Simulation summary

Q: What does r2SCAN+rVV10 give for an orthorhombic (Pca2_1) Hf<sub>0.5</sub>Zr<sub>0.5</sub>O<sub>2</sub>(001) ferroelectric capacitor with W(110) electrodes at zero bias (8 cation planes thick, ordered alloy, bcc W strained to fit the film, abrupt single-domain model, polarization counted from cubic fluorite, polarized from bottom to top, with one added O atom in the bottom electrode, one per 79 Å², neutral cell) (remark: not checked against measurements; the added atom left the layer that it was put in)?
A: The uncorrected formation energy of the extra O referenced to O<sub>2</sub> at 0 K is -0.94 eV, the electron donation from the defect to the bottom electrode (BE) atoms by Bader partitioning is -1.05, the net electrons gained by the top electrode's host atoms from the defect (QTAIM) is -0.07, the Bader charge of the added O is -1.14 e and the depth of the added O past the electrode's first metal plane is 0.44 Å.